Computed values

cubic antiperovskite Ca₃NSb, [001] axis strained uniaxially by +2.4% by PBE+D3 → strain energy 4.886 meV/atom, uniaxial normal stress (compression negative) 2.805 GPa
trigonal zinc silicon nitride (ZnSiN₂) (space group P3m1, no. 156), +2% (101̄0) biaxial strain by PET-OMAD-S (machine-learned potential) → strain energy 9.259 meV/atom, mean in-plane stress (negative in compression) 6.895 GPa
SnSi3 (space group Fmm2), +0.5% biaxial strain in the (001) plane by GFN1-xTB (tight binding) → strain energy 0.417 meV/atom, mean in-plane stress (negative in compression) 0.540 GPa
InAlP2 (space group P-4m2), -3.6% uniaxial strain along [100] by DFT-PBEsol → strain energy 10.14 meV/atom, uniaxial normal stress (compression negative) -3.981 GPa
rhombohedral ordered ZnS₀.₅Te₀.₅ (space group R3m, no. 160), +0.75% (0001) biaxial strain by MACE-MPA-0+D3(BJ) (machine-learned potential) → strain energy 0.910 meV/atom, mean in-plane stress (negative in compression) 0.811 GPa
L12 TiPd3 (space group Pm-3m), -0.8% uniaxial strain along [001] by MEAM (force field) → strain energy 0.210 meV/atom, uniaxial normal stress (compression negative) -0.554 GPa
hexagonal close-packed osmium, -1.6% (0001) biaxial strain by SevenNet-0 (machine-learned potential) → strain energy 5.493 meV/atom, mean in-plane stress (negative in compression) -3.041 GPa
cuprite (cuprous oxide), +1.5% strain along [001], no Poisson relaxation by DFT-PBEsol → strain energy 1.038 meV/atom, uniaxial normal stress (compression negative) 2.056 GPa
T2-MgAl₂C₂, +1.6% (112̄0) biaxial strain by PBE+D3(BJ) → strain energy 5.217 meV/atom, mean in-plane stress (negative in compression) 4.747 GPa
CuAu-ordered GaP₀.₅As₀.₅, -3% equibiaxial strain in (001), other strain components zero by DFT-PBEsol → strain energy 24.36 meV/atom, mean in-plane stress (negative in compression) -6.137 GPa
tetragonal ordered ZnS₀.₅Se₀.₅ (space group P4̄m2, no. 115), -3% equibiaxial strain in (001), other strain components zero by DFT-PBE → strain energy 17.97 meV/atom, mean in-plane stress (negative in compression) -4.587 GPa
trigonal AlBP₂ (space group P3m1, no. 156), [11̄00] axis strained uniaxially by +1.5% by PET-OMat-S (machine-learned potential) → strain energy 1.922 meV/atom, uniaxial normal stress (compression negative) 2.466 GPa
wurtzite AlN (space group P63mc), -0.75% biaxial strain in the (0001) plane by MEAM (force field) → strain energy 1.326 meV/atom, mean in-plane stress (negative in compression) -2.760 GPa
wurtzite gallium nitride (space group P6₃mc, no. 186), -0.75% (0001) biaxial strain by Tersoff (force field) → strain energy 1.704 meV/atom, mean in-plane stress (negative in compression) -3.229 GPa
zinc-blende cadmium telluride, +2.4% strain along [110], no Poisson relaxation by MACE-MPA-0 (machine-learned potential) → strain energy 3.437 meV/atom, uniaxial normal stress (compression negative) 1.233 GPa
CuAu-type In₀.₅Ga₀.₅P, +1% (001) biaxial strain by GFN1-xTB (tight binding) → strain energy 1.380 meV/atom, mean in-plane stress (negative in compression) 0.917 GPa
gamma titanium aluminide, +2% strain along [110], no Poisson relaxation by MEAM (force field) → strain energy 3.618 meV/atom, uniaxial normal stress (compression negative) 3.446 GPa
ScInN2 (space group P4/mmm), +3.6% shear strain between [001] and [110] by DFT-r2SCAN → strain energy 6.955 meV/atom, tangential stress 5.078 GPa
alpha-magnesium antimonide, -1.5% (0001) biaxial strain by SevenNet-l3i5+D3(BJ) (machine-learned potential) → strain energy 3.171 meV/atom, mean in-plane stress (negative in compression) -1.375 GPa
BeZnSe2 (space group R3m), +1.5% biaxial strain in the (0001) plane by WC → strain energy 3.583 meV/atom, mean in-plane stress (negative in compression) 2.104 GPa
wurtzite germanium carbide, -1% (0001) biaxial strain by PET-OMAD-S+D3(BJ) (machine-learned potential) → strain energy 3.724 meV/atom, mean in-plane stress (negative in compression) -5.201 GPa
rhombohedral aluminum carbide, -0.5% (0001) biaxial strain by PET-MAD-S 1.6 (machine-learned potential) → strain energy 0.768 meV/atom, mean in-plane stress (negative in compression) -2.099 GPa
fluorite-type mercuric fluoride, [111] axis strained uniaxially by -0.8% by DFT-r2SCAN → strain energy 0.093 meV/atom, uniaxial normal stress (compression negative) -0.287 GPa
wurtzite boron phosphide (space group P6₃mc, no. 186), -1.2% (112̄0) biaxial strain by GFN1-xTB (tight binding) → strain energy 4.545 meV/atom, mean in-plane stress (negative in compression) -5.161 GPa